Calculated properties

| compound | space group | theory | result |
|---|---|---|---|
| SrNi4B4 | P42/n | r2SCAN | unscreened free-electron (Drude) plasma energy 3.66 eV; lowest principal unscreened plasma frequency 3.31 eV; lowest plasmon energy 15.93 eV; localized surface plasmon resonance quality factor −ε1/ε2 at 633 nm 0.08; solar energy absorption of an opaque layer 43 %; T_vis of a 10 nm film 31 % |
| SmNiSi3 | Cmmm | r2SCAN | unscreened free-electron (Drude) plasma energy 4.06 eV; lowest principal unscreened plasma frequency 2.56 eV; lowest plasmon energy 17.05 eV; solar energy absorption of an opaque layer 48 %; T_vis of a 10 nm film 22 %; hyperbolic spectral bandwidth Δ(ħω) 0.00 eV |
| ZrInAl2 | P4/mmm | r2SCAN | unscreened free-electron (Drude) plasma energy 6.46 eV; lowest principal unscreened plasma frequency 6.39 eV; lowest plasmon energy 14.67 eV; solar energy absorption of an opaque layer 39 %; T_vis of a 10 nm film 26 %; hyperbolic spectral bandwidth Δ(ħω) 0.00 eV |
| YScMg4Zn2 | P-4m2 | r2SCAN | unscreened free-electron (Drude) plasma energy 4.66 eV; lowest principal unscreened plasma frequency 4.54 eV; lowest plasmon energy 11.88 eV; localized surface plasmon resonance quality factor −ε1/ε2 at 633 nm 0.09; solar energy absorption of an opaque layer 42 %; T_vis of a 10 nm film 25 % |
| Ba2Ru2As2N | C2/m | r2SCAN | unscreened free-electron (Drude) plasma energy 2.44 eV; lowest principal unscreened plasma frequency 1.40 eV; lowest plasmon energy 12.11 eV; solar energy absorption of an opaque layer 54 %; T_vis of a 10 nm film 37 %; hyperbolic spectral bandwidth Δ(ħω) 0.00 eV |
| Ag2Ga2Sn | P4/mbm | r2SCAN | unscreened free-electron (Drude) plasma energy 7.27 eV; lowest principal unscreened plasma frequency 6.34 eV; lowest plasmon energy 11.84 eV; localized surface plasmon resonance quality factor −ε1/ε2 at 633 nm 2.1; solar energy absorption of an opaque layer 14 %; T_vis of a 10 nm film 17 % |
| BaPd2InSb | P4/nmm | r2SCAN+rVV10 | unscreened free-electron (Drude) plasma energy 4.04 eV; lowest principal unscreened plasma frequency 1.74 eV; lowest plasmon energy 10.21 eV; localized surface plasmon resonance quality factor −ε1/ε2 at 633 nm 0.67; solar energy absorption of an opaque layer 38 %; T_vis of a 10 nm film 40 % |
| Sc4MgAgIn2 | R-3m | r2SCAN | unscreened free-electron (Drude) plasma energy 2.36 eV; lowest plasmon energy 12.30 eV; localized surface plasmon resonance quality factor −ε1/ε2 at 633 nm 0.10; solar energy absorption of an opaque layer 47 %; T_vis of a 10 nm film 29 %; hyperbolic spectral bandwidth Δ(ħω) 0.00 eV |
| MgRu5Ga6 | Immm | r2SCAN | unscreened free-electron (Drude) plasma energy 3.77 eV; lowest principal unscreened plasma frequency 2.96 eV; lowest plasmon energy 19.56 eV; solar energy absorption of an opaque layer 47 %; T_vis of a 10 nm film 27 %; hyperbolic spectral bandwidth Δ(ħω) 0.00 eV |
| HfTiPd4Zn2 | P4/mmm | r2SCAN | unscreened free-electron (Drude) plasma energy 4.80 eV; lowest plasmon energy 12.93 eV; localized surface plasmon resonance quality factor −ε1/ε2 at 633 nm 0.15; solar energy absorption of an opaque layer 42 %; T_vis of a 10 nm film 37 %; hyperbolic spectral bandwidth Δ(ħω) 0.00 eV |
| HfTiBiAs | P-6m2 | r2SCAN | unscreened free-electron (Drude) plasma energy 2.12 eV; lowest principal unscreened plasma frequency 1.93 eV; lowest plasmon energy 18.20 eV; solar energy absorption of an opaque layer 48 %; T_vis of a 10 nm film 25 %; hyperbolic spectral bandwidth Δ(ħω) 0.00 eV |
| Y8C3Se4S | R-3m | r2SCAN | unscreened free-electron (Drude) plasma energy 3.35 eV; lowest principal unscreened plasma frequency 3.09 eV; lowest plasmon energy 1.24 eV; extent of the optically clear region above the plasmon energy 0.00 eV; solar energy absorption of an opaque layer 66 %; T_vis of a 10 nm film 51 % |